Simulation summary

Compound	Space group	System	lab value	Functional	Remark	Result
HfS₂	Pa3̄, cubic	-	-	DFT (PBE)	-	cell volume per atom 20.7 Å3/atom
BaCaV₂O₆	P4/mmm, tetragonal	-	-	DFT (PBE)	-	cell volume per atom 11.7 Å3/atom
SiC	Pm, monoclinic	-	SiC (4-layer polytype, P63mc): density 3.21 g/cm³ (ceramic, sintered, mixed 4H/6H, powder with 0.6 wt% O)	DFT (PBEsol)	-	ρ 3.167 g/cm³; average nearest-neighbour interatomic distance 1.721 Å; cell parameter a 5.060 Å; lattice parameter b 2.841 Å; c lattice constant 5.982 Å; conventional-cell β 102.0 deg
ilmenite-type ZnTiO₃	R3̄, rhombohedral	(112̄0)-plane biaxial strain: -1.2%	-	DFT (PBEsol)	-	strain-induced change in total energy 3.048 meV atom⁻¹; mean in-plane stress (negative in compression) -3.576 GPa
ZnSnO3	C2/m	-	-	DFT (PBE)	-	shortest Zn–neighbor distance in the first coordination shell 1.939 Å; maximum first-shell Zn–neighbour separation r_max 2.056 Å
Cs2CrCl4	I4/mmm	-	-	SCAN	-	net spin moment 0.57 Bohr magnetons per atom
Cs3RbLi2In2F12	R3m	-	-	rev-vdW-DF2	doubtful	direction-averaged hole mass m_h (harmonic mean) 5.630 m_e
CoPt₃Ge₄	Pm, monoclinic	-	-	SevenNet-l3i5 (machine-learned potential)	-	softest optical mode frequency at q = 0 (negative if unstable) 43.24 1/cm
TiCo3	I4/mmm	-	-	r2SCAN+rVV10	doubtful	density of states N(E) averaged over approximately E_F ± 0.2 eV 0.793 states/eV per atom; Fermi-surface average of v_F 3.187 10⁵ m/s; spin polarization near the Fermi level -62.86 %; maximum local spin moment 1.529 Bohr magnetons
Li₃BiSe₃	R3c, rhombohedral	-	-	PET-MAD-S 1.6+D3(BJ) (machine-learned potential)	without LO-TO splitting	ω_max(Γ) 406 1/cm
TeI₂	P4₂/mnm, tetragonal	-	-	LDA (VWN)	-	computed lowest direct bandgap 0.685 eV
InGaPSb	R3m, rhombohedral	-	-	DFT (PBE)	-	cell volume per atom 28.1 Å3/atom
K₂PbClF₆	Fm3̄m, cubic	-	-	DFT (PBEsol)	-	density of states N(E) averaged over approximately E_F ± 0.2 eV 0.807 states/eV per atom
AlB₄N₄P	Cm, monoclinic	-	-	rev-vdW-DF2	-	cell parameter a 16.41 Å; lattice parameter b 2.725 Å; c lattice constant 5.074 Å; ρ 2.319 g/cm³; average nearest-neighbour interatomic distance 1.507 Å; conventional-cell β 97.35 deg
t-ZrO₂	-	-	-	DFT (PBE)	doubtful	direction-averaged hole mass m_h (harmonic mean) 1.486 m_e
Li₂BaMgP₂O₈	P3̄m1, trigonal	-	-	SevenNet-0+D3(BJ) (machine-learned potential)	without LO-TO splitting	ω_max(Γ) 1070 1/cm
In₂GaAlO₆	P6̄m2, hexagonal	-	-	DFT (PBEsol)	-	cell volume per atom 11.2 Å3/atom
BiSb₃Te₆	-	nanosheet	-	DFT (PBEsol)	-	computed band-gap energy 0.71 eV
Pt3TeSSe4	-	sheet	-	DFT (PBEsol)	-	cell parameter a 3.710 Å; lattice parameter b 19.27 Å; average nearest-neighbour interatomic distance 2.477 Å; vertical distance between the top and bottom atoms 2.934 Å; shortest Pt–neighbor distance in the first coordination shell 2.393 Å; maximum first-shell Pt–neighbour separation r_max 2.637 Å
CrN	I4/mmm, tetragonal	(001)-plane biaxial strain: -3%	unstrained CrN (phase not stated): ordered moment 2.36 μB (for Cr, 4.2 K, low-temperature distorted phase, neutron diffraction)	DFT-LDA	-	density of states N(E) averaged over approximately E_F ± 0.4 eV 0.770 states/eV per atom; maximum local spin moment 2.110 Bohr magnetons
PbSi₂C₃	Imm2, orthorhombic	+2.4% [010] uniaxial strain, lateral dimensions fixed	-	PBEsol+D3(BJ)	-	CBM effective mass 0.27 m_e
VSnPtSe₆	P3m1, trigonal	(0001)-plane biaxial strain: +2%	-	rev-vdW-DF2	-	net spin moment 0.14 Bohr magnetons per atom
MoPb₂	P6₂22, hexagonal	-	-	DFT (PBE)	-	E_f 0.72 eV per atom
PbVS₃	Pm3̄m, cubic	-	-	DFT (PBEsol)	-	cell volume per atom 19.5 Å3/atom